At the r2SCAN+rVV10 level, the reaction Si-C + HBr → Si-Br + H-C of one molecule with one Si-C bond in hydrogen-free silicon oxycarbide glass with 9 atomic percent carbon (simulated as Si42C10O64) (at one 1.97 Å bond picked for a low transition state, with the attacked Si bonded to 2 O and 2 C, and the leaving C to 4 Si at angles of 84°, 104° and 129° to the bond, with the molecule beside it, before it reacts) (remark: the glass is a bond-switching model) shows a distance between the attacked Si and the leaving C of 1.98 Å, a distance from the molecule-derived Br to the attacked Si site of 4.00 Å, a separation between the incoming molecule's Br and the transferred H of 1.43 Å and a distance between the leaving C and the transferred H of 4.09 Å.

According to r2SCAN+rVV10, the reaction Si-C + H2S → Si-SH + H-C of one molecule with one Si-C bond in non-crystalline SiC hydrogenated to 42 at.% H (cell formula Si40C44H60) (one representative 1.88 Å Si–C bond, attacked Si bonded to 4 C, leaving C bonded to 2 H and 2 Si at 107°, 108° and 111° to the bond, product state) (remark: the glass is a bond-switching model) has a distance between the attacked Si and the leaving C of 3.39 Å, a distance from the molecule-derived S to the attacked Si site of 2.14 Å, a separation between the incoming molecule's S and the transferred H of 2.74 Å and a distance between the leaving C and the transferred H of 1.08 Å.

At the r2SCAN+rVV10 level, the reaction Si-CH3 + CH3OH → Si-OCH3 + CH4 of one molecule with one Si-CH3 bond in amorphous organosilicate dielectric (SiCOH) averaging 0.33 methyl groups per silicon atom (simulated as Si30C10O55H30) (at one 1.83 Å bond picked as typical, with the attacked Si bonded to O at 1.61, O at 1.62, O at 1.64 and C at 1.83 Å, and the leaving C to 3 H and 1 Si at angles of 110°, 111° and 112° to the bond, with the molecule beside it, before it reacts) (remark: the glass is a bond-switching model) shows a distance between the attacked Si and the leaving C of 1.83 Å, a distance from the molecule-derived O to the attacked Si site of 4.59 Å, a separation between the incoming molecule's O and the transferred H of 0.97 Å and a distance between the leaving C and the transferred H of 4.91 Å.